Calculated properties

| Formula | Space group | Theory | Computed VBM–CBM gap [eV] |
|---|---|---|---|
| monoclinic ScBO₃ | P2₁/c | r²SCAN | 4.93 |
| trigonal BaSb₂O₆ | P3̄1m | G0W0 with spin-orbit coupling | 5.65 |